tungsten diselenide (space group P-6m2, hexagonal), neutral V$_\text{W}$ (site 3 of 3), 36-atom cell by DFT (PBEsol) -> calculated energy separation between the highest filled and lowest empty states 0.000 eV